DFT results

## MoP₂ [C2/m]
LDA results
volume: 14.2 Å^3/atom

## Ti4CuAl3 [P3m1]
EAM (force field) results
polycrystalline shear modulus in the Voigt-Reuss-Hill approximation: 25.62 GPa
Hill Young's modulus EH: 69.48 GPa
elastic stiffness constant C11: 126.2 GPa
elastic stiffness constant C12: 73.22 GPa
elastic stiffness constant C13: 47.85 GPa
elastic stiffness constant C33: 133.3 GPa